First-principles data

KAlTiO₄ (space group P31c, trigonal) by r²SCAN → me* (DOS) 0.87 m_e, 300 K effective density of conduction-band states NC 2e+19 cm^-3, energy separation to the next conduction band 0.16 eV, valence-band hole effective mass 3.0 m_e, hole density-of-states effective mass 6.6 m_e, Nv at 300 K 4.2e+20 cm^-3
YTiSi3 (space group P63/mmc) by r²SCAN (remark: metallic, and in good metals electrons carry most of the heat) → Pugh's ratio B/G 1.69, compressional wave velocity 7.00 km s⁻¹, transverse sound velocity 4.03 km s⁻¹, average sound velocity 4.47 km s⁻¹, characteristic Debye temperature Θ 507 K, κph,min 1.2 W/mK
CrMnFeSb (space group F4̄3m, cubic) by r²SCAN → number of electrons in occupied 5s states per Sb atom 1.5, DOS-weighted average of E − EF over occupied Sb 5s states -11.32 eV, number of electrons in occupied 5p states per Sb atom 3.8, DOS-weighted average of E − EF over occupied Sb 5p states -5.08 eV
Ac₂SF₄ (space group R3̄m, rhombohedral) by r²SCAN → number of electrons in occupied 6d states per Ac atom 1.0, occupied Ac 6d band center relative to the valence band maximum -3.62 eV, number of electrons in occupied 5f states per Ac atom 0.4, occupied Ac 5f band center relative to the valence band maximum -3.41 eV, number of electrons in occupied 3p states per S atom 4.7, occupied S 3p band center relative to the valence band maximum -0.54 eV